Simulation summary

At the DFT (PBEsol) level, a (0 1 0)-oriented surface of FeB4 (iron tetraboride) (space group Pnnm) (10.5 Å thin film) (remark: doubtful) shows a work function of 5.83 eV. According to DFT (PBEsol), a (0 1 0)-oriented surface of Mg2SnO4 (magnesium orthostannate) (space group Pbam) (4.9 Å thin film) has a surface energy of 1.11 J/m². At the MACE-MPA-0 (machine-learned potential) level, β-InGaO3(1 0 0) surface (19.1 Å thin film) shows a surface energy of 0.40 J/m². According to DFT (PBEsol), MoRu2Al(1 1 0) surface (space group Fm-3m) (4.3 Å thin film) has a surface energy of 2.37 J/m².